Simulation summary

Task: estimate the r2SCAN result for the Bi4Ba3O12 (110) surface [No. 229] (terminated by BaBi2O2 over 4 O).
Answer: work function 3.6 eV

Task: estimate the r2SCAN result for the Hg2Ge2AsP3 (20-1) surface [No. 5] (terminated by Hg over P).
Answer: work function 3.5 eV

Task: estimate the r2SCAN result for the Zn7AgSr2 (112) surface [No. 115] (terminated by 2 Zn over Sr2AgZn3).
Answer: work function 3.4 eV

Q: What does r2SCAN give for the L12 InNi3 (100) surface (terminated by NiIn over 2 Ni)?
A: The work function is 4.2 eV.

Task: estimate the r2SCAN result for the ZnCu2Ni (100) surface [No. 123] (terminated by NiCu over CuZn).
Answer: work function 4.7 eV

Q: What does r2SCAN give for the FeMoWB2 (001) surface [No. 44] (terminated by FeB2 over Mo)?
A: The work function is 4.6 eV.

Task: estimate the r2SCAN result for the AuZr2 (101) surface [No. 139] (terminated by Au over Zr).
Answer: work function 4.2 eV

Task: estimate the r2SCAN+rVV10 result for the half-Heusler BiPdYb (100) surface (terminated by a half-occupied layer of Pd over YbBi).
Answer: work function 4.2 eV

Q: What does r2SCAN give for the (100) surface of Ti2In5 [P4/mbm] (ending in half a plane of In over In and Ti)?
A: The work function is 4.1 eV.

Task: estimate the r2SCAN+rVV10 result for the Mn3SbTe3 (11-20) surface [No. 176] (terminated by a half-occupied layer of Sb over Mn).
Answer: work function 5.1 eV

Task: estimate the r2SCAN result for the (10-10) surface of Mg3Au [P63/mmc] (ending in 2 Mg over Mg2Au).
Answer: work function 3.5 eV

Task: estimate the r2SCAN result for the CuNiScSi2 (001) surface [No. 119] (terminated by a half-occupied layer of Sc over Si).
Answer: work function 3.6 eV

Task: estimate the r2SCAN result for the V4NiS8 (001) surface [No. 12] (terminated by S over S and 2 V).
Answer: work function 6.0 eV

Task: estimate the r2SCAN result for the Ta2S3 (20-1) surface [No. 11] (terminated by a half-occupied layer of Ta over a half-occupied layer of S, S and 2 S).
Answer: work function 4.0 eV

Q: What does r2SCAN give for the (101) surface of Hf3TiSb2 [Immm] (ending in half a plane of Hf over Ti)?
A: The work function is 3.4 eV.

Task: estimate the r2SCAN result for the (10-10) surface of Zr4Al3C6 [P63/mmc] (ending in half a plane of Zr4C2 over Zr2Al3C5).
Answer: work function 3.7 eV

Task: estimate the r2SCAN result for the (0001) surface of Ag3PdF8 [R-3m] (ending in 3 F over F).
Answer: work function 6.9 eV

Q: What does r2SCAN give for the Ir19Mg10B16 (100) surface [No. 217] (terminated by Mg over Mg2B4)?
A: The work function is 4.5 eV.

Task: estimate the r2SCAN result for the Pb3Zr5O (0001) surface [No. 193] (terminated by a half-occupied layer of Zr2O over Zr3Pb3).
Answer: work function 3.3 eV

Task: estimate the r2SCAN result for the Ru2EuSi2 (101) surface [No. 139] (terminated by Eu over Ru).
Answer: work function 2.6 eV

Q: What does r2SCAN give for the (100) face of PtSi (platinum silicide) [No. 129] (terminated by PtSi over PtSi)?
A: The work function is 5.1 eV.
In experiments on PtSi (Pnma), the work function is 4.97 eV.

Q: What does r2SCAN give for the (001) surface of TbMgSn [I4/mmm] (ending in Tb over Sn)?
A: The work function is 3.2 eV.

Q: What does r2SCAN give for the PdMnSb4 (001) surface [No. 10] (terminated by Sb over Pd)?
A: The work function is 4.6 eV.

Task: estimate the r2SCAN result for the (112) surface of Ba2Al7Si [P-4m2] (ending in 2 Al over Ba2Al3Si).
Answer: work function 3.6 eV